Relaxed structures from a DFT study of Ta on Si's site at the 90° Shockley partial in Si (Fd-3m)

They can include metastable forms and reference structures, such as a clean host or a free molecule. Learned potentials proposed many of the starting structures, and made any amorphous part.

The defect in the dipole's cell (Si575Ta, net moment 1 μB), relaxed in r2SCAN:
576
Lattice="18.8433 -18.9121 -0.0004 21.0148 18.9121 -0.0003 0 0 15.3992" pbc="T T T"
Si 16.46 -12.989 0.048
Si 23.086 -12.99 0.044
Si 18.675 -12.202 0.04
Si 25.258 -12.156 0.035
Si 11.942 -9.835 0.027
Si 9.705 -5.787 0.046
Si 30.731 5.855 0.008
Si 32.975 6.682 0.044
Si 28.491 9.862 0.028
Si 15.168 12.172 0.039
Si 21.754 12.212 0.042
Si 17.343 13 0.045
Si 23.969 12.999 0.05
Si 21.015 -16.151 0.105
Si 16.572 -15.35 0.094
Si 7.473 -6.652 0.051
Si 9.695 -3.371 0.068
Si 31.769 -2.863 0.135
Si 5.067 -2.747 0.111
Si 35.381 2.751 0.111
Si 8.649 2.898 0.128
Ta 30.735 3.288 0.089
Si 4.346 3.57 0.103
Si 17.248 15.351 0.104
Si 23.871 15.359 0.097
Si 19.423 16.161 0.108
Si 37.954 -0.394 0.201
Si 2.485 0.404 0.199
Si 4.741 -0.391 0.264
Si 35.698 0.396 0.277
Si 9.09 0.62 0.533
Si 31.335 -0.577 0.574
Si 29.05 -0.603 1.432
Si 11.36 0.629 1.422
Si 15.741 -0.395 1.687
Si 18.002 0.396 1.749
Si 24.659 0.401 1.693
Si 26.371 -5.922 1.842
Si 26.432 -3.583 1.803
Si 13.147 -3.473 1.821
Si 19.895 -3.541 1.824
Si 28.648 -2.891 1.789
Si 15.447 -2.741 1.815
Si 22.129 -2.737 1.814
Si 22.401 -0.388 1.752
Si 18.28 2.745 1.811
Si 24.935 2.75 1.829
Si 11.776 2.911 1.781
Si 27.225 3.476 1.825
Si 13.99 3.598 1.798
Si 20.514 3.551 1.823
Si 14.053 5.936 1.84
Si 15.297 -9.837 1.927
Si 21.949 -9.843 1.916
Si 28.521 -9.796 1.862
Si 17.528 -9.053 1.916
Si 24.144 -9.036 1.905
Si 30.738 -6.785 1.859
Si 17.559 -6.69 1.873
Si 24.165 -6.692 1.863
Si 13.084 -5.854 1.877
Si 19.791 -5.9 1.864
Si 20.628 5.91 1.863
Si 27.331 5.857 1.87
Si 29.591 6.629 1.948
Si 16.258 6.706 1.862
Si 22.861 6.701 1.872
Si 9.687 6.8 1.857
Si 16.281 9.05 1.906
Si 22.896 9.065 1.916
Si 11.904 9.811 1.863
Si 25.128 9.848 1.928
Si 18.477 9.855 1.917
Si 17.708 -16.142 2.03
Si 19.902 -15.348 2.022
Si 13.097 -13.016 1.982
Si 19.79 -12.992 1.971
Si 15.324 -12.208 1.967
Si 21.987 -12.197 1.962
Si 10.813 -9.028 1.954
Si 10.826 -6.622 1.958
Si 32.915 -5.974 1.968
Si 6.317 -5.884 1.982
Si 32.857 -3.641 2.045
Si 6.244 -3.512 2.022
Si 35.001 -2.781 2.047
Si 8.465 -2.648 2.029
Si 5.442 2.769 2.038
Si 34.242 3.527 2.041
Si 7.57 3.662 2.04
Si 7.509 5.994 1.966
Si 29.604 9.036 1.955
Si 18.442 12.208 1.965
Si 25.105 12.219 1.969
Si 20.64 13.003 1.974
Si 20.536 15.358 2.025
Si 22.733 16.152 2.03
Si 1.415 -0.399 2.118
Si 39.023 0.41 2.12
Si 32.075 2.571 2.131
Si 34.656 -0.443 2.231
Si 5.807 0.423 2.213
Si 8.086 -0.311 2.392
Si 32.387 0.255 2.463
Si 12.372 -0.304 3.416
Si 28.037 0.317 3.423
Si 25.744 -0.395 3.591
Si 14.665 0.407 3.587
Si 29.646 -3.753 3.738
Si 16.548 -3.539 3.747
Si 23.2 -3.529 3.741
Si 18.808 -2.751 3.745
Si 25.421 -2.739 3.718
Si 12.023 -2.646 3.738
Si 19.075 -0.4 3.681
Si 21.328 0.408 3.683
Si 28.386 2.657 3.73
Si 14.994 2.75 3.715
Si 21.59 2.76 3.75
Si 17.216 3.541 3.74
Si 10.774 3.759 3.732
Si 18.642 -9.839 3.846
Si 25.226 -9.825 3.835
Si 27.422 -9.05 3.79
Si 14.169 -9.049 3.847
Si 20.856 -9.046 3.836
Si 14.197 -6.668 3.806
Si 20.885 -6.688 3.793
Si 27.423 -6.731 3.771
Si 29.642 -6.056 3.773
Si 16.451 -5.902 3.793
Si 23.099 -5.885 3.783
Si 23.846 3.549 3.756
Si 17.322 5.898 3.783
Si 23.966 5.911 3.792
Si 10.78 6.064 3.77
Si 12.998 6.742 3.769
Si 19.536 6.701 3.793
Si 26.224 6.675 3.802
Si 13.002 9.062 3.79
Si 19.57 9.059 3.837
Si 26.253 9.056 3.847
Si 15.198 9.838 3.835
Si 21.785 9.852 3.847
Si 16.464 -12.986 3.899
Si 23.085 -12.991 3.894
Si 18.677 -12.198 3.89
Si 25.257 -12.158 3.885
Si 11.929 -9.851 3.878
Si 7.473 -6.653 3.901
Si 9.705 -5.788 3.895
Si 9.695 -3.371 3.917
Si 30.726 3.371 3.919
Si 30.721 5.788 3.879
Si 32.95 6.661 3.897
Si 28.492 9.86 3.879
Si 15.168 12.172 3.888
Si 21.753 12.212 3.892
Si 17.345 12.995 3.901
Si 23.968 12.999 3.9
Si 23.871 15.359 3.947
Si 21.014 -16.151 3.956
Si 16.586 -15.344 3.955
Si 31.777 -2.911 3.998
Si 5.067 -2.747 3.961
Si 2.484 0.404 4.05
Si 35.401 2.757 3.976
Si 8.65 2.898 3.976
Si 4.345 3.569 3.953
Si 17.249 15.344 3.964
Si 19.423 16.159 3.96
Si 4.741 -0.391 4.114
Si 37.959 -0.395 4.056
Si 35.707 0.398 4.127
Si 31.332 -0.644 4.423
Si 9.09 0.62 4.382
Si 29.054 -0.621 5.275
Si 11.359 0.629 5.271
Si 15.739 -0.395 5.537
Si 24.671 0.407 5.54
Si 28.642 -2.902 5.635
Si 22.41 -0.385 5.6
Si 18 0.396 5.599
Si 11.775 2.911 5.631
Si 13.988 3.598 5.648
Si 28.521 -9.797 5.713
Si 30.739 -6.787 5.711
Si 17.559 -6.691 5.722
Si 24.164 -6.693 5.713
Si 13.084 -5.854 5.726
Si 19.792 -5.899 5.713
Si 26.369 -5.925 5.691
Si 26.428 -3.587 5.651
Si 13.146 -3.473 5.671
Si 19.898 -3.54 5.673
Si 15.446 -2.741 5.665
Si 22.134 -2.734 5.662
Si 18.276 2.746 5.663
Si 24.967 2.752 5.664
Si 27.271 3.484 5.667
Si 20.509 3.552 5.677
Si 14.052 5.936 5.69
Si 20.627 5.911 5.714
Si 27.338 5.863 5.723
Si 16.257 6.706 5.712
Si 22.861 6.702 5.722
Si 9.688 6.799 5.707
Si 11.904 9.809 5.714
Si 13.093 -13.019 5.828
Si 19.792 -12.991 5.822
Si 15.321 -12.209 5.816
Si 21.988 -12.196 5.812
Si 15.295 -9.838 5.777
Si 21.949 -9.842 5.766
Si 17.527 -9.054 5.765
Si 10.814 -9.026 5.804
Si 24.144 -9.036 5.755
Si 10.826 -6.621 5.808
Si 32.92 -5.989 5.825
Si 6.317 -5.884 5.831
Si 7.51 5.993 5.816
Si 29.599 6.624 5.795
Si 29.61 9.032 5.801
Si 16.28 9.051 5.756
Si 22.896 9.065 5.766
Si 25.128 9.848 5.777
Si 18.477 9.853 5.768
Si 18.442 12.206 5.819
Si 25.106 12.219 5.818
Si 20.639 13.003 5.824
Si 17.714 -16.141 5.886
Si 19.907 -15.346 5.876
Si 32.862 -3.661 5.908
Si 6.244 -3.512 5.872
Si 34.988 -2.761 5.894
Si 8.465 -2.648 5.879
Si 31.958 2.653 5.886
Si 5.445 2.77 5.886
Si 34.184 3.52 5.867
Si 7.572 3.662 5.889
Si 20.536 15.359 5.877
Si 22.733 16.152 5.881
Si 1.417 -0.4 5.971
Si 39.026 0.41 5.973
Si 34.624 -0.413 6.07
Si 5.808 0.423 6.062
Si 8.087 -0.311 6.242
Si 32.341 0.318 6.262
Si 12.371 -0.304 7.266
Si 28.046 0.314 7.271
Si 25.75 -0.395 7.439
Si 14.664 0.406 7.436
Si 19.078 -0.399 7.529
Si 21.333 0.41 7.53
Si 27.424 -9.047 7.64
Si 20.885 -6.688 7.643
Si 27.426 -6.727 7.62
Si 29.645 -6.05 7.623
Si 16.452 -5.901 7.642
Si 23.099 -5.885 7.632
Si 29.65 -3.744 7.587
Si 16.549 -3.538 7.596
Si 23.201 -3.529 7.59
Si 18.811 -2.75 7.593
Si 25.423 -2.738 7.567
Si 12.023 -2.646 7.588
Si 28.395 2.657 7.586
Si 14.991 2.75 7.565
Si 21.602 2.761 7.592
Si 17.21 3.542 7.589
Si 23.865 3.55 7.594
Si 10.774 3.759 7.582
Si 17.32 5.899 7.632
Si 23.969 5.912 7.641
Si 10.78 6.064 7.621
Si 12.998 6.741 7.62
Si 19.535 6.701 7.643
Si 13.002 9.061 7.641
Si 16.46 -12.988 7.747
Si 23.088 -12.99 7.743
Si 18.675 -12.2 7.739
Si 25.259 -12.156 7.735
Si 11.93 -9.849 7.729
Si 18.64 -9.84 7.695
Si 25.228 -9.822 7.684
Si 14.169 -9.047 7.697
Si 20.855 -9.047 7.685
Si 7.474 -6.653 7.748
Si 14.197 -6.666 7.656
Si 9.705 -5.787 7.744
Si 30.718 5.799 7.737
Si 26.224 6.677 7.653
Si 32.951 6.664 7.747
Si 19.569 9.059 7.688
Si 26.254 9.058 7.696
Si 15.199 9.834 7.689
Si 21.784 9.853 7.696
Si 28.493 9.86 7.724
Si 15.17 12.167 7.745
Si 21.753 12.213 7.742
Si 17.342 13.003 7.749
Si 23.968 12.999 7.749
Si 21.024 -16.15 7.803
Si 16.561 -15.348 7.794
Si 9.695 -3.371 7.766
Si 31.776 -2.884 7.838
Si 5.067 -2.745 7.809
Si 35.361 2.758 7.808
Si 8.649 2.898 7.827
Si 30.727 3.383 7.767
Si 4.353 3.571 7.801
Si 17.242 15.356 7.81
Si 23.871 15.359 7.797
Si 19.419 16.162 7.809
Si 37.948 -0.392 7.902
Si 2.487 0.404 7.9
Si 4.742 -0.39 7.964
Si 35.689 0.402 7.971
Si 9.09 0.62 8.232
Si 31.336 -0.606 8.254
Si 29.06 -0.616 9.127
Si 11.359 0.629 9.121
Si 15.739 -0.395 9.385
Si 22.41 -0.385 9.448
Si 18 0.396 9.446
Si 24.673 0.406 9.387
Si 26.371 -5.922 9.54
Si 26.431 -3.584 9.501
Si 13.147 -3.472 9.52
Si 19.898 -3.54 9.522
Si 28.646 -2.898 9.486
Si 15.446 -2.74 9.514
Si 22.134 -2.734 9.511
Si 18.276 2.746 9.508
Si 24.965 2.752 9.513
Si 11.775 2.911 9.482
Si 27.268 3.484 9.518
Si 13.988 3.598 9.499
Si 20.509 3.552 9.517
Si 14.052 5.936 9.54
Si 15.296 -9.836 9.627
Si 21.95 -9.842 9.614
Si 28.522 -9.796 9.562
Si 17.528 -9.052 9.615
Si 24.145 -9.035 9.604
Si 30.739 -6.784 9.56
Si 17.559 -6.69 9.572
Si 24.165 -6.691 9.562
Si 13.084 -5.853 9.576
Si 19.792 -5.899 9.563
Si 20.627 5.91 9.562
Si 27.336 5.865 9.574
Si 29.593 6.639 9.646
Si 16.257 6.705 9.564
Si 22.86 6.703 9.569
Si 9.688 6.8 9.558
Si 16.281 9.048 9.609
Si 22.896 9.066 9.614
Si 11.905 9.812 9.564
Si 25.128 9.849 9.626
Si 18.476 9.856 9.618
Si 17.718 -16.141 9.717
Si 19.91 -15.346 9.715
Si 13.096 -13.013 9.678
Si 19.793 -12.991 9.669
Si 15.323 -12.207 9.666
Si 21.989 -12.195 9.661
Si 10.814 -9.023 9.654
Si 10.827 -6.619 9.657
Si 32.916 -5.976 9.673
Si 6.316 -5.879 9.677
Si 6.244 -3.509 9.719
Si 34.985 -2.754 9.745
Si 8.466 -2.647 9.728
Si 31.962 2.665 9.726
Si 5.445 2.77 9.739
Si 34.188 3.528 9.72
Si 7.572 3.663 9.74
Si 7.51 5.994 9.666
Si 29.607 9.042 9.65
Si 18.441 12.21 9.667
Si 25.106 12.22 9.667
Si 20.639 13.004 9.674
Si 20.534 15.36 9.725
Si 22.732 16.153 9.729
Si 32.854 -3.643 9.754
Si 1.414 -0.399 9.817
Si 39.022 0.411 9.818
Si 34.62 -0.406 9.923
Si 5.809 0.423 9.913
Si 8.088 -0.31 10.092
Si 32.336 0.33 10.113
Si 12.373 -0.303 11.116
Si 28.043 0.314 11.121
Si 25.747 -0.395 11.289
Si 14.666 0.407 11.286
Si 29.651 -3.739 11.438
Si 16.549 -3.538 11.445
Si 23.2 -3.528 11.44
Si 18.809 -2.75 11.442
Si 25.422 -2.739 11.417
Si 12.024 -2.645 11.437
Si 19.075 -0.399 11.377
Si 21.328 0.408 11.376
Si 14.995 2.75 11.415
Si 28.383 2.656 11.438
Si 21.59 2.76 11.436
Si 17.216 3.54 11.439
Si 23.845 3.552 11.432
Si 10.774 3.759 11.433
Si 18.643 -9.838 11.544
Si 25.228 -9.822 11.534
Si 14.171 -9.045 11.547
Si 20.857 -9.045 11.534
Si 27.425 -9.046 11.489
Si 14.198 -6.665 11.505
Si 20.885 -6.687 11.492
Si 27.428 -6.725 11.47
Si 29.647 -6.045 11.473
Si 16.452 -5.9 11.491
Si 23.099 -5.885 11.482
Si 17.322 5.897 11.482
Si 23.965 5.914 11.488
Si 10.78 6.065 11.471
Si 12.998 6.743 11.47
Si 19.536 6.7 11.492
Si 26.221 6.678 11.504
Si 13.002 9.063 11.491
Si 19.57 9.059 11.536
Si 26.252 9.06 11.545
Si 15.198 9.839 11.538
Si 21.785 9.852 11.546
Si 16.595 -15.342 11.631
Si 16.468 -12.984 11.594
Si 23.086 -12.99 11.593
Si 18.68 -12.197 11.588
Si 25.258 -12.156 11.584
Si 11.931 -9.845 11.579
Si 7.471 -6.643 11.595
Si 9.705 -5.785 11.594
Si 9.695 -3.369 11.617
Si 35.412 2.763 11.634
Si 30.707 3.412 11.591
Si 30.715 5.821 11.583
Si 32.954 6.669 11.595
Si 28.486 9.876 11.568
Si 15.168 12.174 11.592
Si 21.754 12.212 11.591
Si 17.341 13.005 11.598
Si 23.969 13 11.599
Si 23.871 15.359 11.646
Si 21.015 -16.15 11.653
Si 31.776 -2.868 11.692
Si 5.067 -2.746 11.659
Si 2.485 0.404 11.748
Si 8.649 2.898 11.678
Si 4.346 3.57 11.652
Si 17.241 15.358 11.658
Si 19.42 16.162 11.658
Si 4.741 -0.391 11.813
Si 37.951 -0.393 11.75
Si 35.697 0.407 11.818
Si 31.328 -0.585 12.115
Si 9.091 0.62 12.083
Si 29.047 -0.614 12.984
Si 11.36 0.629 12.971
Si 15.741 -0.395 13.235
Si 24.66 0.403 13.234
Si 28.641 -2.898 13.337
Si 22.401 -0.386 13.295
Si 18.002 0.396 13.297
Si 24.933 2.753 13.349
Si 11.776 2.911 13.331
Si 27.22 3.482 13.347
Si 13.99 3.597 13.348
Si 28.521 -9.794 13.412
Si 30.738 -6.782 13.411
Si 17.56 -6.688 13.421
Si 24.164 -6.693 13.412
Si 13.085 -5.851 13.426
Si 19.792 -5.899 13.412
Si 26.37 -5.924 13.39
Si 26.426 -3.587 13.351
Si 13.147 -3.471 13.37
Si 19.896 -3.54 13.371
Si 15.447 -2.74 13.364
Si 22.13 -2.736 13.36
Si 18.28 2.745 13.36
Si 20.514 3.551 13.371
Si 14.053 5.936 13.389
Si 20.627 5.91 13.412
Si 27.334 5.865 13.423
Si 16.258 6.705 13.412
Si 22.86 6.702 13.421
Si 9.687 6.801 13.407
Si 11.904 9.813 13.414
Si 13.107 -13.008 13.523
Si 19.791 -12.992 13.52
Si 15.331 -12.202 13.513
Si 21.988 -12.197 13.512
Si 15.301 -9.832 13.476
Si 21.949 -9.843 13.465
Si 17.531 -9.051 13.464
Si 10.813 -9.021 13.503
Si 24.144 -9.036 13.454
Si 10.827 -6.617 13.507
Si 32.916 -5.972 13.522
Si 6.317 -5.883 13.53
Si 32.06 2.679 13.464
Si 34.262 3.534 13.541
Si 7.51 5.994 13.516
Si 29.585 6.667 13.485
Si 16.281 9.05 13.456
Si 22.896 9.065 13.465
Si 29.598 9.06 13.49
Si 25.128 9.849 13.476
Si 18.477 9.854 13.466
Si 18.442 12.208 13.514
Si 25.105 12.22 13.518
Si 20.639 13.004 13.523
Si 17.71 -16.141 13.575
Si 19.903 -15.347 13.571
Si 32.854 -3.638 13.602
Si 6.244 -3.512 13.571
Si 34.986 -2.753 13.595
Si 8.466 -2.648 13.579
Si 5.442 2.77 13.588
Si 7.57 3.663 13.59
Si 20.536 15.359 13.573
Si 22.733 16.153 13.579
Si 1.415 -0.399 13.667
Si 39.023 0.41 13.668
Si 34.627 -0.402 13.773
Si 5.807 0.423 13.762
Si 8.087 -0.31 13.942
Si 32.348 0.347 13.976
Si 12.373 -0.304 14.966
Si 27.981 0.265 14.972
Si 25.706 -0.428 15.139
Si 14.666 0.406 15.136
Si 19.078 -0.398 15.229
Si 21.332 0.409 15.229
Si 27.424 -9.046 15.339
Si 20.88 -6.694 15.343
Si 27.426 -6.725 15.32
Si 29.644 -6.045 15.324
Si 16.455 -5.897 15.342
Si 23.092 -5.895 15.332
Si 29.649 -3.739 15.288
Si 16.551 -3.536 15.295
Si 23.185 -3.542 15.291
Si 25.403 -2.762 15.268
Si 18.811 -2.749 15.293
Si 12.024 -2.646 15.288
Si 28.264 2.599 15.268
Si 14.995 2.75 15.265
Si 21.598 2.76 15.293
Si 17.216 3.541 15.289
Si 23.857 3.55 15.296
Si 10.774 3.759 15.282
Si 17.322 5.897 15.332
Si 23.966 5.912 15.34
Si 10.78 6.064 15.32
Si 12.999 6.742 15.319
Si 19.537 6.7 15.342
Si 13.002 9.062 15.34
Si 18.639 -9.842 15.395
Si 25.227 -9.822 15.384
Si 20.853 -9.051 15.385
Si 14.178 -9.038 15.396
Si 14.201 -6.66 15.355
Si 26.221 6.677 15.352
Si 19.57 9.059 15.386
Si 26.253 9.058 15.396
Si 15.198 9.838 15.386
Si 21.785 9.852 15.396
